Calculated properties

amorphous InGaZnO4 (cooled at 270 K/ps), In atom (bonded to 6 O at 2.05 to 2.28 Å), defect-free, quenched sample 8; r²SCAN (remark: such values missed their lab check, which had only other elements; a learned potential made the glass); quadrupole coupling C_Q of ¹¹⁵In -206 MHz; field-gradient asymmetry η 0.56
a-In–Ga–Zn–O with cation ratio In:Ga:Zn = 4:2:3, In atom (bonded to 6 O at 2.09 to 2.29 Å), pristine structure from quench run 5; HSE06 on r2SCAN geometries (remark: such values missed their lab check, which had only other elements; a learned potential made the glass; the sign means little, as η is near 1); quadrupole coupling C_Q of ¹¹⁵In 204 MHz
amorphous In$_2$O$_3$, In atom (bonded to 6 O; 2.51 Å from the defect) at interstitial H (charge +1; as a hydroxyl; nearest metals In at 2.5 Å, In at 2.5 Å, In at 2.6 Å, In at 2.7 Å and In at 2.8 Å); r²SCAN (remark: such values missed their lab check, which had only other elements; a learned potential made the glass); quadrupole coupling C_Q of ¹¹⁵In -230 MHz; field-gradient asymmetry η 0.72
a-In–Ga–Zn–O with cation ratio In:Ga:Zn = 3:1:2, In atom (neighbours O at 2.05, 2.14 and 2.15 Å; H at 1.80 and 2.18 Å; nearest metal Zn at 3.25 Å; 1.8 Å from the defect) at an O vacancy holding two H (charge 0; as two H on metals; the missing O was bonded to 2 In and 1 Ga; nearest metals In at 1.8 Å, Ga at 2.1 Å, In at 2.4 Å, Ga at 3.1 Å and Zn at 3.4 Å); LAK on r2SCAN geometries (remark: such values missed their lab check, which had only other elements; a learned potential made the glass; includes a lasting rearrangement of the glass); quadrupole coupling C_Q of ¹¹⁵In -230 MHz; field-gradient asymmetry η 0.46
a-In–Ga–Zn–O with cation ratio In:Ga:Zn = 2:1:1, In atom (bonded to 5 O; 3.48 Å from the defect) at interstitial H (charge +1; as a hydroxyl; nearest metals Ga at 2.5 Å, In at 2.6 Å, In at 2.6 Å, Zn at 2.8 Å and In at 2.9 Å); HSE06 on r2SCAN geometries (remark: such values missed their lab check, which had only other elements; a learned potential made the glass; the sign means little, as η is near 1); quadrupole coupling C_Q of ¹¹⁵In -336 MHz
a-In-Ga-O (cation ratio In:Ga = 2:1), In atom (bonded to 6 O; 2.86 Å from the defect) at interstitial H (charge +1; as a hydroxyl; nearest metals Ga at 2.5 Å, Ga at 2.6 Å, Ga at 2.6 Å, In at 2.8 Å and In at 2.9 Å); r²SCAN (remark: such values missed their lab check, which had only other elements; a learned potential made the glass); quadrupole coupling C_Q of ¹¹⁵In 209 MHz; field-gradient asymmetry η 0.67
amorphous In-Ga-Zn oxide (In:Ga:Zn = 3:2:1), In atom (bonded to 6 O at 2.11 to 2.39 Å), defect-free, quenched sample 2; LAK on r2SCAN geometries (remark: such values missed their lab check, which had only other elements; a learned potential made the glass); quadrupole coupling C_Q of ¹¹⁵In -157 MHz
a-In–Ga–Zn–O with cation ratio In:Ga:Zn = 5:1:3, In atom (bonded to 6 O at 2.14 to 2.45 Å), pristine structure from quench run 4; r2SCAN with semicore states (remark: such values missed their lab check, which had only other elements; a learned potential made the glass); quadrupole coupling C_Q of ¹¹⁵In -91 MHz
a-In-Zn-O (cation ratio In:Zn = 5:1), In atom (bonded to 5 O at 2.07 to 2.30 Å), pristine structure from quench run 2; LAK on r2SCAN geometries (remark: such values missed their lab check, which had only other elements; a learned potential made the glass); quadrupole coupling C_Q of ¹¹⁵In -216 MHz
a-In-Ga-O (cation ratio In:Ga = 3:1), In atom (bonded to 5 O and 1 H; to 5 O without the defect; 2.18 Å from the defect) at interstitial H (charge -1; as H on metal; nearest metals In at 1.8 Å, In at 2.2 Å, In at 2.5 Å, In at 3.0 Å and In at 3.1 Å); HSE06 on r2SCAN geometries (remark: such values missed their lab check, which had only other elements; a learned potential made the glass; usually not the lowest form at this charge); quadrupole coupling C_Q of ¹¹⁵In 369 MHz
amorphous In-Ga-Zn oxide (In:Ga:Zn = 10:1:1), In atom (bonded to 5 O; 3.99 Å from the defect) at an O vacancy holding two H (charge 0; as two H on metals; the missing O was bonded to 2 In, 1 Ga and 1 Zn; nearest metals Ga at 2.2 Å, Zn at 2.2 Å, In at 2.2 Å, In at 2.3 Å and In at 3.6 Å); LAK on r2SCAN geometries (remark: such values missed their lab check, which had only other elements; a learned potential made the glass); quadrupole coupling C_Q of ¹¹⁵In -331 MHz